DFT results

At the r2SCAN meta-GGA level, VFe3Si2 (No. 164) shows a mean Bader effective charge QB of V of 1.05 e, a mean Bader effective charge QB of Fe of -0.44 e and a mean Bader effective charge QB of Si of 0.13 e.